Computed values

r2SCAN+rVV10 predicts that TaCl4 (space group C2/m) (at 600 K) has a median speed (heat carriers along the worst direction) of 1.0 km/s and a median lifetime (heat carriers along the worst direction) of 4.3 ps.
r2SCAN+rVV10 gives Ga5As3Se3 (space group Pmm2) (at 300 K) a median speed (heat carriers along the worst direction) of 1.4 km/s and a median lifetime (heat carriers along the worst direction) of 54 ps.
r2SCAN meta-GGA gives SrCu(SeO₃)₂ (space group C2/c) (temperature: 300 K) a median speed (heat carriers along the worst direction) of 1.3 km/s and a median lifetime (heat carriers along the worst direction) of 8.8 ps.
r2SCAN meta-GGA gives PbTi3O7 (space group P21/m) (at 300 K) a median speed (heat carriers along the best direction) of 2.1 km/s and a median lifetime (heat carriers along the best direction) of 2.2 ps.
r2SCAN meta-GGA gives RbPt₂S₃ (space group R-3m) (temperature: 300 K) a median speed (heat carriers along the worst direction) of 1.1 km/s and a median lifetime (heat carriers along the worst direction) of 21 ps.
r2SCAN meta-GGA predicts that TaMoN (space group P4/nmm) (at 600 K) has a median speed (heat carriers along the best direction) of 2.1 km/s and a median lifetime (heat carriers along the best direction) of 13 ps.
r2SCAN+rVV10 predicts that MnP₂S₆ (space group C2) (temperature: 600 K) has a median speed (heat carriers along the worst direction) of 1.9 km/s and a median lifetime (heat carriers along the worst direction) of 17 ps.
r2SCAN+rVV10 predicts that Ta₂Sb₂S₇ (space group Imm2) (temperature: 600 K) has a median speed (heat carriers along the worst direction) of 1.5 km/s and a median lifetime (heat carriers along the worst direction) of 34 ps.
r2SCAN meta-GGA predicts that Mg₃(BO₃)F₃ (space group P6₃/m) (temperature: 300 K) has a median speed (heat carriers along the best direction) of 3.0 km/s and a median lifetime (heat carriers along the best direction) of 5.5 ps.
r2SCAN+rVV10 predicts that CuPt₂F₁₂ (space group P-1) (temperature: 300 K) has a median speed (heat carriers along the best direction) of 1.6 km/s and a median lifetime (heat carriers along the best direction) of 9.5 ps.
r2SCAN+rVV10 gives ordered GeSe₀.₅S₀.₅ (space group Pmc2₁) (temperature: 600 K) a median speed (heat carriers along the best direction) of 1.8 km/s and a median lifetime (heat carriers along the best direction) of 5.4 ps.
r2SCAN meta-GGA predicts that NaDyS₂ (space group R-3m) (temperature: 600 K) has a median speed (heat carriers along the best direction) of 1.7 km/s and a median lifetime (heat carriers along the best direction) of 3.7 ps.
r2SCAN meta-GGA gives BaVN₂ (space group Cmce) (temperature: 600 K) a median speed (heat carriers along the worst direction) of 1.9 km/s and a median lifetime (heat carriers along the worst direction) of 4.7 ps.
r2SCAN+rVV10 gives BiSe2 (space group C2/m) (at 600 K) a median speed (heat carriers along the worst direction) of 1.0 km/s and a median lifetime (heat carriers along the worst direction) of 9.9 ps.
r2SCAN meta-GGA gives PrZnSbO (space group P4/nmm) (temperature: 600 K) a median speed (heat carriers along the best direction) of 1.8 km/s and a median lifetime (heat carriers along the best direction) of 2.4 ps.
r2SCAN+rVV10 predicts that tetradymite (Bi2Te2S) (space group R-3m) (at 300 K) has a median speed (heat carriers along the best direction) of 1.1 km/s and a median lifetime (heat carriers along the best direction) of 21 ps.
r2SCAN meta-GGA predicts that NaAl(CO3)(OH)2 (space group Imma) (at 300 K) has a median speed (heat carriers along the worst direction) of 2.6 km/s and a median lifetime (heat carriers along the worst direction) of 5.5 ps.
r2SCAN+rVV10 predicts that Al₂Te₅ (space group C2/m) (temperature: 600 K) has a median speed (heat carriers along the worst direction) of 0.84 km/s and a median lifetime (heat carriers along the worst direction) of 18 ps.
r2SCAN meta-GGA gives NaGe₃P₃ (space group Pmc2₁) (temperature: 300 K) a median speed (heat carriers along the best direction) of 2.3 km/s and a median lifetime (heat carriers along the best direction) of 11 ps.
r2SCAN meta-GGA gives Y3NS3 (space group Pnma) (at 300 K) a median speed (heat carriers along the best direction) of 1.9 km/s and a median lifetime (heat carriers along the best direction) of 5.3 ps.
r2SCAN meta-GGA predicts that Ga4SnO8 (space group C2/m) (at 600 K) has a median speed (heat carriers along the worst direction) of 2.5 km/s and a median lifetime (heat carriers along the worst direction) of 9.5 ps.
r2SCAN+rVV10 gives CoCrSe₂ (space group Pmm2) (temperature: 600 K) a median speed (heat carriers along the best direction) of 1.9 km/s and a median lifetime (heat carriers along the best direction) of 12 ps.
r2SCAN+rVV10 predicts that CoTaTe₂ (space group P3m1) (temperature: 300 K) has a median speed (heat carriers along the best direction) of 1.9 km/s and a median lifetime (heat carriers along the best direction) of 28 ps.
r2SCAN+rVV10 predicts that MgAsS₃ (space group C2/m) (temperature: 600 K) has a median speed (heat carriers along the best direction) of 2.6 km/s and a median lifetime (heat carriers along the best direction) of 7.4 ps.